DFT results

S1 Se1 Si1 [#12], under 4 GPa; HSE06+D3; ΔV/V: -20.29 %
AuAlS2 [C2/c]; r²SCAN; softest optical mode frequency at q = 0 (negative if unstable): 55.56 cm⁻¹; ε∞ (isotropic average): 7.694; directionally averaged long-wavelength refractive index: 2.774
Cs1 F5 Ga1 Rb1 [#47]; LDA; calculated Eg: 5.76 eV
Br2 Cl2 Hg1 Na2 [#5]; PET-OMAD-S+D3(BJ) (machine-learned potential); volume: 25.6 A^3/atom
CaPdZnGa [R3m]; GGA-PBEsol; bulk modulus K: 61 GPa
Be1 Cd2 S5 Zn2 [#44]; r²SCAN; formation energy from the elements: -0.92 eV/atom
Ag1 Pd1 Pt1 Ta1 [#119], using the TaRhPtPd cell parameters; GGA-PBEsol; calculated Eg: 0.00 eV
Cu1 P3 Si2 [#44]; PET-OMAD-S (machine-learned potential) (remark: without LO-TO splitting); highest-frequency Γ mode without LO–TO splitting: 515 cm⁻¹